Calculations on m-hafnium dioxide with MS2 (remark: doubtful: it includes the strain energy of another functional's geometry) yield an E$_f$ of -3.71 eV atom⁻¹. Experimentally, it has a formation enthalpy of -1144.7 kJ/mol, or -3.9547 eV/atom (monoclinic, 298 K). Calculations on lutetium tantalate (P-4m2, #115) with LAK yield an E$_f$ of -3.40 eV atom⁻¹. With r2SCAN+rVV10, we obtain for Mo$_3$S$_8$Ta (P-6m2, #187) (remark: doubtful: it includes the strain energy of another functional's geometry) an E$_f$ of -1.09 eV atom⁻¹. With optB86b-vdW, we obtain for LaMoN$_3$ (P4mm, #99) (remark: doubtful: it includes the strain energy of another functional's geometry) an E$_f$ of -1.11 eV atom⁻¹.